MoxW1−xSe2 (x = 0.75)/BiClTe heterobilayer by r2SCAN+rVV10 => binding energy 13.8 meV/Å², spacing 3.67 Å, interface dipole 0.00620 eV